At the rev-vdW-DF2 level, Cu(dmap)2 adsorbed on Al-terminated θ-CuAl2(001) precovered with 1.1 dmap per nm² (1.83 nm² cell, dmap: 1-dimethylamino-2-propoxide) (remark: the surface itself rearranges) shows a length of the longest C-N bond within the adsorbed species of 1.49 Å and a d_Cu–N of the adsorbed species of 2.12 Å.